| Crystal | Space group | System | Method | Calculated VBM–CBM gap [eV] | experiment |
|---|---|---|---|---|---|
| alpha-germanium telluride | R3m | under uniaxial strain of -3% in the [1-100] direction, other dimensions fixed | PBEsol0 | 0.92 | unstrained GeTe (R3m): optical gap 0.5 eV |